{"compound": "MnBi2Se2Te2", "space_group": "P1", "method": "r²SCAN+rVV10", "largest atomic spin magnetic moment [μB]": 4.341}
{"compound": "α-disodium disulfide", "space_group": "P-62m", "method": "HSE06@PBE", "calculated bandgap [eV]": 1.9}
{"compound": "SnHfS2Se2", "space_group": "C2/m", "method": "LDA", "remark": "doubtful: it includes the strain energy of another functional's geometry", "ΔEf [eV per atom]": -0.9}
{"compound": "Fe2Mn", "space_group": "P-3m1", "system": "(0001) facet, 4.8 Å slab", "method": "PBE", "vacuum work function [eV]": 3.9}
{"compound": "GeSiCSn", "space_group": "R3m", "system": "(11-20) facet, 7.5 Å slab", "method": "PBE", "IP [eV]": 4.4}
{"compound": "Ta3NbO10", "space_group": "Pm", "method": "r2SCAN", "ΔEf [eV per atom]": -2.9}
{"compound": "VPtNi", "space_group": "Pmmm", "system": "(110) surface, 8.5 Å film", "method": "MACE-MPA-0 (machine-learned potential)", "surface formation energy [J/m^2]": 1.9}
{"compound": "diiridium phosphide (Ir2P)", "space_group": "Fm-3m", "system": "(111) facet, 6.5 Å slab", "method": "PBE", "surface formation energy [J/m^2]": 1.8}